DFT results

compound  symmetry  system  functional  result
Ca3 Cu1  P4/mmm  Sr_Ca (12-fold site), substitution level 1/24  r2SCAN meta-GGA  a-axis lattice constant 3.660 angstrom; length of lattice vector c 9.597 angstrom; average nearest-neighbor distance at the 12-coordinate dopant site 3.944 angstrom; relative change in volume per atom 0.933 %
A15 Mo₃Ge  -  Fe_Ge, substitution level 1/8  DFT (PBEsol)  a-axis lattice constant 4.903 angstrom; average nearest-neighbor distance at the 12-coordinate dopant site 2.718 angstrom; relative change in volume per atom -0.310 %